Computed values

When Li on Ga's site next to a vacancy of O in β-Ga2O3 [C2/m] (on the O site with 3 Ga neighbours at a mean 1.91 Å and the Ga site with 6 O neighbours at a mean 2.00 Å, net spin 1 μB at charge -1 and 0 μB at charge -2, in a metastable form at charge -2) is calculated with HISS (remark: one charge is never the lowest (negative U); such values missed their lab check), the Franck–Condon relaxation energy in charge state -1 after a vertical transition from charge state -2 is 2.18 eV and the Franck–Condon relaxation energy in charge state -2 after a vertical transition from charge state -1 is 1.53 eV.
When Sr on Ga's site in zinc-blende GaAs [F-43m] (charge -1, Sr relaxed off the site) is calculated with PBEsol (partly with r2SCAN force constants) + T-matrix (remark: not checked against measurements; the defect's scattering is probably a little low; a charged defect's resonance can depend on the cell's size; from a small supercell, whose images affect the defect strongly; rough, as an atom is too loosely held to be harmonic), the lowest resonance frequency of phonon scattering from scattering phase shifts, sharp and broad resonances alike is 0.90 THz.
We ran rev-vdW-DF2//r2SCAN+rVV10 on the removal of one surface atom as AgO(g) on clean Ag(100) surface after uptake of 3.0 O atoms/nm² (1.33 nm^2 surface supercell) (remark: not checked against measurements; an upper bound) and found that its removal energy at the easiest site found, with any ligands taken from the surface is 4.72 eV.
We ran DFT-HSE06 on an O interstitial adjacent to an O interstitial in o-HfO2 [Pca21, orthorhombic] (charge +1, spin 1/2, about C1 symmetry, nucleus: O with 1 O at 1.32 Å and 3 Hf at 2.15 to 2.80 Å, part of the defect, 1.32 Å from the atom with the most spin) (remark: this charge is never the stable one; the electron may be partly the host's own) and found that its net p-electron spin within the atom's projector augmented-wave sphere is 0.266 electrons.
We ran DFT-HSE06 on Ge at the Al position adjacent to a N-site vacancy in w-AlN (N↑ − N↓ equivalent to 1 μB at q = -1 and 0 μB at q = -2, higher-lying local minimum at q = -1) (remark: one charge is never the lowest (negative U); such energies were too low in their lab check) and found that its Eem^vert (e⁻ capture, initial q = -1) is 0.43 eV, its vertical photoionization energy for electron emission from charge state -2 is 2.35 eV, its vertical optical emission energy, defect to valence band, charge -2 before capture is 3.25 eV and its E_abs for hole photoemission to the valence band from q = -1 (vertical) is 5.16 eV.
When Si(CH3)3(OH) on the (110) surface of tungsten is calculated with rev-vdW-DF2 (remark: this method missed its lab check on binding energies), the G_ads (harmonic), 10 Pa, 200 °C is 0.22 eV, the G_ads (harmonic), 10 Pa, 300 °C is 0.47 eV and the G_ads (harmonic), 10 Pa, 400 °C is 0.72 eV.
When a C atom (in a molecule with no bond to the surface; bonded to 2 H, N and C) of intact adsorbed BuNH2 on trimethylsilylated α-cristobalite SiO2(101) (2.4 OSiMe3/nm², 2.4 OH/nm²) (θ = 0.61 nm⁻²) is calculated with HSE06 ΔSCF on r2SCAN+rVV10 geometries (remark: not checked against measurements; one of several forms of this termination), the core-level C 1s binding-energy shift (relative to C bonded to 2 H, N and C in gaseous BuNH2) is -0.74 eV.
We ran r2SCAN+rVV10 on the band of the skeletal bend at C bonded to O and W (mixed with the skeletal bend at C bonded to O, two Ru and W; skeletal bend at W bonded to five C and four Ru; the lower in wavenumber of 2 such; 2 modes per cell) at the reacting site before the step W(CO)5* → W(CO)4* + CO* (earlier: W(CO)6 dissociates at its bond to CO) on clean Ru(0001) surface (supercell cross-section 1.0 nm²) (remark: not checked against measurements) and found that its infrared intensity per cell for polarization perpendicular to the surface is 0.5 km/mol.
When a Mo interstitial defect in alpha-Al2O3 (total magnetic moment 2 μB for q = +2 and 1 μB for q = +1) is calculated with HISS, the offset ΔQ of the potential energy curve minima for charge states +2 and +1 is 0.99 amu^½ Å and the peak atomic displacement for the +2/+1 charge-state pair is 0.07 Å.
When zinc atoms randomly occupying molybdenum lattice sites in Mo [Im-3m, cubic] (defect-to-lattice-site ratio 3.0:100) is calculated with DFT-PBEsol, the smallest nearest-neighbour separation between zinc atoms is 2.64 Å, the minimum Zn–Mo nearest-neighbor distance is 2.70 Å and the smallest nearest-neighbour separation between molybdenum atoms is 2.63 Å.
We ran r2SCAN + T-matrix and Boltzmann transport on interstitial Al in BN [F-43m] (charge +1, no free-carrier scattering, 1e20 defects/cm³) (remark: this method missed its lab check on dopants that give free carriers; the defect's scattering is probably a little low) and found that its average rate of phonon scattering by defects at 3 THz is 4.7 ns⁻¹, its average rate of phonon scattering by defects at 4 THz is 27 ns⁻¹, its average rate of phonon scattering by defects at 6 THz is 480 ns⁻¹, its average rate of phonon scattering by defects at 8 THz is 310 ns⁻¹, its average rate of phonon scattering by defects at 12 THz is 320 ns⁻¹ and its average rate of phonon scattering by defects at 16 THz is 230 ns⁻¹.
We ran rev-vdW-DF2 on the reaction Cu(P(CH3)3)(acac)* → Cu(P(CH3)3)* + acac* on Al-terminated θ-CuAl2(001) precovered with 8.2 O per nm² (1.83 nm² cell, acac: acetylacetonate) (remark: the layer has a lower arrangement that the search missed; the saddle has no imaginary mode on a rigid slab; the surface itself rearranges; counts from the reactant's rearranged layer; the search may have missed a lower arrangement of the layer; the saddle is mainly another motion than the bond's breaking) and found that its d(Cu–O) at the transition state for the bond being cleaved is 2.19 Å, its total net Bader charge of the adsorbed species in the TS geometry is -2.00 e and its ZPVE correction to the forward barrier height is -0.01 eV.
We ran ωB97M-V/SMD//B3LYP-D4 on the first transition state in the aqueous cleavage of the Si-Si bond of Si(SiH3)2F-SiH3 (a cluster model of silicon) by HF with H3O⁺ (3 further explicit waters, etchant at 1 mol/L, its parts already together, associative path; at this point: Si-F forms and 2 H transfers) and found that its Wiberg bond order (WBO) of the silicon–silicon bond to the leaving group is 0.97, its intrinsic atomic orbital partial charge on the central silicon atom is 0.51 e, its leaving-silicon IAO charge is 0.41 e and its Wiberg bond order (WBO) of the forming silicon–fluorine bond is 0.19.
We ran r2SCAN ΔSCF on r2SCAN+rVV10 geometries on a surface O atom (bonded to H and Zn; accepting 2 H bonds from O; 0.6 Å above the adsorbate-free surface's top heavy atom) beside intact adsorbed HCOOH on hydroxylated (0001) surface of wurtzite ZnO with 5.6 bridging OH groups per nm² (θ = 0.92 nm⁻²) (remark: the slab has an unscreened polarization field; at best metastable, as a reacted form is lower; a bond of the surface opens) and found that its final-state contribution to the O 1s core-level shift relative to the substrate peak is 1.33 eV.
When the reaction SiH3* → SiH2* + H* (decomposition of an adsorbed fragment; the group's H moves to a surface Ge atom that is three or more bonds from its site, and its Si atom bonds to a surface Ge atom that is two bonds from its site) at the two atoms of one dimer (Ge-SiH3 and Ge-H) on otherwise clean Ge(001)-2×1 at ε∥ = +1.5% (periodic surface cell, 2.64 nm²) is calculated with HSE06-D3(BJ)//r2SCAN+rVV10 (remark: not checked against measurements), the reaction energy to the product, at the best site found is -0.12 eV.
We ran HSE06 on r2SCAN geometries on an O atom (bonded to 4 In at 2.15 to 2.58 Å) in amorphous In-Ga oxide (In:Ga = 2:1) (defect-free, quenched sample 6) (remark: such values missed their lab check; a learned potential made the glass) and found that its nuclear quadrupole coupling constant C_Q of ¹⁷O is 3.82 MHz.
When Si self-diffusion along the Σ5 (310)[001] symmetric tilt grain boundary in diamond-cubic Si (charge 0) is calculated with DFT-PBEsol (remark: not checked against measurements; not relaxed in its magnetic state; a lower path may exist), the activation energy difference relative to bulk diffusion, along the easiest direction is -1.02 eV.
When an adlayer of CH on Ir(100) (1.19 nm² cell) is calculated with rev-vdW-DF2, the Φ at 6.7 adsorbates per nm² is 4.53 eV, the layer-averaged Bader charge of the adsorbates at a surface density of 6.7 nm⁻² is -0.42 e, the Φ at 7.6 adsorbates per nm² is 4.42 eV, the layer-averaged Bader charge of the adsorbates at a surface density of 7.6 nm⁻² is -0.41 e, the Φ at 8.4 adsorbates per nm² is 4.30 eV and the layer-averaged Bader charge of the adsorbates at a surface density of 8.4 nm⁻² is -0.39 e.
When an In atom (neighbours O at 2.12, 2.14, 2.15, 2.19, 2.29 and 2.45 Å; nearest metal Ga at 3.16 Å; 2.88 Å from the defect) at interstitial H (charge +1; as a hydroxyl; nearest metals Ga at 2.5 Å, Zn at 2.6 Å, Zn at 2.8 Å, In at 2.9 Å and In at 2.9 Å) in amorphous 2:3:1 indium-gallium-zinc oxide is calculated with r2SCAN ΔSCF (remark: not checked against measurements; a learned potential made the glass; without the cell's charged background, about 0.2 eV higher per unit of positive charge), the indium 3d core-level binding energy minus its mean value in the film without defects is 0.31 eV.
When Sb at the Hf position in hafnon (HfSiO4) (total magnetic moment 1 μB for q = 0 and 0 μB for q = -1) is calculated with DD-r2SCAN (remark: one charge is never the lowest (negative U); such values missed their lab check), the emission FWHM at 0 K for electron capture in charge state 0 is 0.68 eV and the 0 K emission peak width (FWHM) for capture of a VBM hole by the -1 charge state is 0.61 eV.
We ran RPBE on r2SCAN geometries on vacancy-mediated Li diffusion in PtAl2 [Fm-3m, cubic] (Al-substitutional, in a pair with V_Al, rich limits at Δμi = 0 or zero vacancy formation energy, whichever is reached first, without other compounds) (remark: the same calculation in r2SCAN missed its lab check; diffusion in real samples may be far faster) and found that its activation energy for diffusion including vacancy formation in the platinum-rich limit is 1.66 eV and its activation energy for diffusion including vacancy formation in the aluminum-rich limit is 2.98 eV.
When Ga at the Sb position in stibnite Sb2S3 [Pnma, orthorhombic] (at the 4c position, 5 × S at ⟨d⟩ = 2.70 Å, Δμ = 0 for every species exchanged, relative to its elemental phase) is calculated with rev-vdW-DF2 with HSE06 band edges (remark: not checked against measurements), the formation energy (EF = Eg/2) is -0.27 eV and the favored charge state for the Fermi level at the gap center is 0.00 e.
When Sr at the Nb position in ferroelectric LiNbO3 [R3c, rhombohedral] (optimal growth conditions for doping, Sr at -6.12 eV and Nb at -7.72 eV on a chemical-potential scale where the pure elements are 0) is calculated with r2SCAN with HSE06 band edges (remark: not converged with the cell's size; not checked against measurements), the E_form at the VBM (q = +3) is 1.41 eV, the E_form at the VBM (q = +2) is 3.06 eV, the E_form at the VBM (q = +1) is 4.24 eV, the E_form at the VBM (q = 0) is 6.13 eV, the E_form at the VBM (q = -1) is 7.53 eV and the E_form at the VBM (q = -3) is 11.31 eV.
When an O atom (bonded to 2 In and 1 Ga; to 2 In and 2 Ga without the defect; 2.74 Å from the defect) at an O vacancy (charge +2; the missing O was bonded to 3 In and 1 Ga; nearest metals In at 2.3 Å, Ga at 2.4 Å, In at 2.6 Å, In at 2.8 Å and In at 3.8 Å) in amorphous indium-gallium oxide (1:1 In:Ga) is calculated with LAK on r2SCAN geometries (remark: such values missed their lab check; a learned potential made the glass), the nuclear quadrupole coupling constant C_Q of ¹⁷O is 5.31 MHz.